Simulation summary

formula	space group	case	functional	surface formation energy [J m⁻²]
ordered Ga$_{0.4}$Al$_{0.6}$Sb	Cm, #8	(11$\bar{2}$0) surface, 6.5 Å thick	PET-MAD-S 1.6 (machine-learned potential)	0.6